Compound  Symmetry  System  Functional  Result  experiment
Ba5Sc2Ti2O11F2  I4/mmm  -  DFT-r2SCAN  theoretical density 5.68 g/cm3; atomization energy per atom 6.29 eV/atom  -
LiCd2Zn2AlS6  No. 4  -  DFT-HSE06  calculated minimum direct energy gap 3.38 eV  -
Mn2RhAg  P4/mmm  -  DFT-r2SCAN  volume per atom 15 A^3/atom  -
MgCd2Se2S  No. 36  -  DD-RSH-CAM with spin-orbit coupling  calculated band gap 3.0 eV  -
K2LiVSe4  No. 70  -  r2SCAN+rVV10  magnetic moment per atom 0.0 μB/atom  -
Zn2TeSe  No. 160  -  DFT-r2SCAN  formation energy from the elements -0.7 eV/atom  -
LiSc3Sb2Te2  R-3m  -  DFT-r2SCAN  volume per atom 26 A^3/atom  -
TaMo2Te5I  No. 59  orbitals: I Mo Ta Te  r2SCAN+rVV10  calculated minimum vertical gap of the isolated monolayer minus its band gap 0.00 eV; isolated-layer ionization energy IE (work function if metallic) 4.78 eV; work function difference ΔΦ between the two faces of a free-standing layer 0.00 eV; calculated ΔEg (free-standing 1L − bulk) 0.28 eV; areal magnetization of an isolated monolayer 0 μB per nm²  -
Ba3Fe2O6  No. 139  -  r2SCAN+U  magnetic moment per atom 0.0 μB/atom  -
CsRh28Te4  No. 123  -  r2SCAN+rVV10  bulk modulus B 75 GPa  -
MgSiSe3  No. 36  -  rev-vdW-DF2  formation energy from the elements -0.7 eV/atom  -
In2Se3  P31m  no spin  r2SCAN+rVV10  theoretical density 5.76 g/cm3; atomization energy per atom 3.31 eV/atom  In2Se3 (orthorhombic): density = 5.67 g/cm³; In2Se3 (phase not stated): cohesive energy = 3.05 eV per atom (heats of formation)
Ti47CuGe48  No. 6  -  DFT-r2SCAN  magnetic moment per atom 0.0 μB/atom  -
RbNa2Al3Ti6N12  No. 164  -  r2SCAN+rVV10  percentage of total facet area from the dominant form in the equilibrium morphology 66 %; particle elongation (Gibbs–Wulff construction) 1; E_form (5 nm NP) -1.353 eV/atom  -
Al4GeSiTe2(102) surface  No. 121  -  r2SCAN+rVV10  ionization potential 5.2 eV  -
copper(II) chloride (CuCl2)  No. 58  (110) surface  HSE06, as a correction to r2SCAN+rVV10  ionisation energy calculated with HSE06 8.32 eV; HSE06 electron affinity of the most stable surface 5.44 eV  -
Sr2La5O3N4  No. 139  -  r2SCAN+rVV10  magnetic moment per atom 0.0 μB/atom  -
Ta2WN3  No. 189  -  DFT-r2SCAN  formation energy from the elements -1.0 eV/atom  -
Zr3W2C4  No. 164  -  DFT-r2SCAN  modulus of rigidity 169 GPa; Young's modulus (Y) 419 GPa  -
Mg5Ti3O8  P-6m2  (0001) surface  DFT-r2SCAN  E_surf 1.6 J m-2  -
Rb2Na3Lu5O10  No. 166  -  DFT-r2SCAN  total (electronic + ionic) dielectric constant ε0 for screening of a point charge 13.4  -
calcium peroxide (CaO2)  No. 205  (100) surface  DFT-r2SCAN  ionization potential 4.2 eV  -
Mn5Co6Si  No. 71  -  DFT-r2SCAN  modulus of rigidity 129 GPa; Young's modulus (Y) 322 GPa  -
TiAs  P63/mmc  -  LAK  volume per atom 18 A^3/atom  -